clean c-TaN(100), distorted, (ethylcyclopentadienyl)(pyrrolyl)ruthenium adsorbed, 1.54 nm² cell
functional: transition-state theory on r2SCAN+rVV10
remark: not checked against measurements; a structure isn't fully relaxed; the adsorbed molecule has a nearly broken bond; the ideal slab's distortion is peculiar to this cell
Ea(molecular desorption, 250 °C) in the Arrhenius rate law: 3.20 eV
log10 of the attempt frequency for molecular desorption in s⁻¹ at 250 °C: 18.1
log10 of the molecular desorption rate constant in s⁻¹ at 150 °C: -20.1
log10 of the molecular desorption rate constant in s⁻¹ at 250 °C: -12.7
log10 of the molecular desorption rate constant in s⁻¹ at 350 °C: -7.8
log10 of the molecular desorption rate constant in s⁻¹ at 450 °C: -4.3

clean (110) surface of tungsten, reaction HfCl4 → HfCl3* + Cl* at a full inhibitor layer of C6H6 (bound by C6H6 → C6H5* + ½ H2; 2.7 per nm²), 1.48 nm² cell, gas at 10 Pa
functional: transition-state theory on rev-vdW-DF2//r2SCAN+rVV10
remark: not checked against measurements; from a constrained structure, not a true saddle; the top may be a constrained point on the way into the layer; with estimated vibrations
log10 of the forward turnover frequency in s⁻¹ at 250 °C, neglecting the reverse reaction: 1.0